Calculated properties

Li7VAs4 (C2/c) by r2SCAN => minimum vanadium–arsenic bond distance d_min 2.36 Å, minimum lithium–arsenic bond distance d_min 2.53 Å
LaY4Se5 (C2/m) by r2SCAN => minimum yttrium–selenium bond distance d_min 2.86 Å, minimum lanthanum–selenium bond distance d_min 3.02 Å
CaGe(PO4)2 (C2/m) by r2SCAN => minimum phosphorus–oxygen bond distance d_min 1.50 Å, minimum germanium–oxygen bond distance d_min 1.82 Å, minimum calcium–oxygen bond distance d_min 2.38 Å
C3H2F3N3S (P21/c) by r2SCAN+rVV10 => minimum hydrogen–nitrogen bond distance d_min 1.02 Å, minimum carbon–nitrogen bond distance d_min 1.29 Å, minimum carbon–fluorine bond distance d_min 1.34 Å, minimum carbon–sulfur bond distance d_min 1.73 Å
Ti5NbFe6 (Immm) by r2SCAN => minimum titanium–iron bond distance d_min 2.59 Å, minimum niobium–iron bond distance d_min 2.61 Å
CeIClF (R3m) by r2SCAN+rVV10 => minimum cerium–fluorine bond distance d_min 2.42 Å, minimum chlorine–fluorine bond distance d_min 2.95 Å, minimum cerium–iodine bond distance d_min 3.30 Å
BaRh4B4 (P42/n) by r2SCAN => B–B nearest-neighbor distance 1.89 Å, minimum rhodium–boron bond distance d_min 2.13 Å, minimum barium–boron bond distance d_min 3.01 Å
Ta4W3Ir (Pmmm) by r2SCAN => minimum tantalum–tungsten bond distance d_min 2.75 Å, minimum tantalum–iridium bond distance d_min 2.78 Å
Ce3Au3Sb4 (I-43d) by r2SCAN+rVV10 => minimum gold–antimony bond distance d_min 2.83 Å, minimum cerium–gold bond distance d_min 3.09 Å
RbKCd2Br6 (C2/c) by r2SCAN+rVV10 => minimum cadmium–bromine bond distance d_min 2.59 Å, minimum potassium–bromine bond distance d_min 3.25 Å, minimum rubidium–bromine bond distance d_min 3.30 Å
LiTl2AsI6 (R3) by r2SCAN+rVV10 => minimum arsenic–iodine bond distance d_min 2.85 Å, minimum lithium–iodine bond distance d_min 2.89 Å, minimum thallium–iodine bond distance d_min 3.46 Å
LaU2O6 (P21) by r2SCAN+U => minimum uranium–oxygen bond distance d_min 2.13 Å, minimum lanthanum–oxygen bond distance d_min 2.44 Å
TlBa2AcO5 (Cmc21) by r2SCAN => minimum thallium–oxygen bond distance d_min 2.13 Å, minimum actinium–oxygen bond distance d_min 2.47 Å, minimum barium–oxygen bond distance d_min 2.60 Å
C18H14F4I2N2S2 (P-1) by r2SCAN+rVV10 => minimum carbon–hydrogen bond distance d_min 1.08 Å, minimum carbon–nitrogen bond distance d_min 1.30 Å, minimum carbon–fluorine bond distance d_min 1.35 Å, C–C nearest-neighbor distance 1.38 Å, minimum carbon–sulfur bond distance d_min 1.73 Å, minimum carbon–iodine bond distance d_min 2.19 Å
Ni2Cu (Immm) by r2SCAN => Ni–Ni nearest-neighbor distance 2.46 Å, minimum nickel–copper bond distance d_min 2.47 Å
Na3Ca2NpSe6 (C2/m) by r2SCAN+rVV10 => minimum neptunium–selenium bond distance d_min 2.75 Å, minimum calcium–selenium bond distance d_min 2.94 Å, minimum sodium–selenium bond distance d_min 2.95 Å
LiPtGa2 (Fm-3m) by r2SCAN => minimum lithium–gallium bond distance d_min 2.64 Å, minimum platinum–gallium bond distance d_min 2.64 Å
NaTmS2 (R-3m) by r2SCAN => minimum thulium–sulfur bond distance d_min 2.70 Å, minimum sodium–sulfur bond distance d_min 2.90 Å
La6Sn2Te3Se (C2/m) by r2SCAN+rVV10 => minimum lanthanum–selenium bond distance d_min 3.14 Å, minimum lanthanum–tin bond distance d_min 3.14 Å, minimum lanthanum–tellurium bond distance d_min 3.27 Å
RbHS2O7 (P21/c) by r2SCAN => minimum hydrogen–oxygen bond distance d_min 1.02 Å, minimum sulfur–oxygen bond distance d_min 1.43 Å, minimum rubidium–oxygen bond distance d_min 2.86 Å
Cs2PaUS6 (Fm-3m) by r2SCAN+rVV10 => minimum uranium–sulfur bond distance d_min 2.61 Å, minimum protactinium–sulfur bond distance d_min 2.63 Å, minimum cesium–sulfur bond distance d_min 3.71 Å
Hf4Ni4Si7 (I4/mmm) by r2SCAN => Si–Si nearest-neighbor distance 2.34 Å, minimum nickel–silicon bond distance d_min 2.37 Å, minimum hafnium–silicon bond distance d_min 2.69 Å
MgZr4S8 (C2/m) by r2SCAN => minimum zirconium–sulfur bond distance d_min 2.52 Å, minimum magnesium–sulfur bond distance d_min 2.60 Å
Rb3CeU2Te6 (C2/m) by r2SCAN+rVV10 => minimum uranium–tellurium bond distance d_min 3.20 Å, minimum cerium–tellurium bond distance d_min 3.22 Å, minimum rubidium–tellurium bond distance d_min 3.63 Å
VRu2Rh5 (Fmm2) by r2SCAN => minimum vanadium–ruthenium bond distance d_min 2.59 Å, minimum ruthenium–rhodium bond distance d_min 2.64 Å, Rh–Rh nearest-neighbor distance 2.66 Å
AgSCl5 (Imma) by r2SCAN+rVV10 => minimum sulfur–chlorine bond distance d_min 2.02 Å, minimum silver–chlorine bond distance d_min 2.54 Å
KNa2YSi6O15 (Imma) by r2SCAN => minimum silicon–oxygen bond distance d_min 1.58 Å, minimum yttrium–oxygen bond distance d_min 2.23 Å, minimum sodium–oxygen bond distance d_min 2.31 Å, minimum potassium–oxygen bond distance d_min 2.79 Å
Na2FeF5 (C2/c) by r2SCAN+U => minimum iron–fluorine bond distance d_min 1.91 Å, minimum sodium–fluorine bond distance d_min 2.20 Å
CsDyMnBr6 (P312) by r2SCAN+U+rVV10 => minimum manganese–bromine bond distance d_min 2.70 Å, minimum dysprosium–bromine bond distance d_min 2.79 Å, minimum cesium–bromine bond distance d_min 3.56 Å
Ni5Ga (C2/m) by r2SCAN => Ni–Ni nearest-neighbor distance 2.45 Å, minimum nickel–gallium bond distance d_min 2.48 Å
ZrCo2Ga3 (Cmcm) by r2SCAN => minimum cobalt–gallium bond distance d_min 2.35 Å, minimum zirconium–cobalt bond distance d_min 2.83 Å
Ta6RhIr5 (Immm) by r2SCAN => minimum tantalum–iridium bond distance d_min 2.78 Å, minimum tantalum–rhodium bond distance d_min 2.79 Å